Calculated properties

Crystal	Symmetry	Case	Theory	Magnetic moment [μB per atom]
Co4GeBi	P-6m2	-	DFT (PBE)	0.3
MnS	Fm-3m	pressure: 2 GPa	DFT (PBEsol)	2.0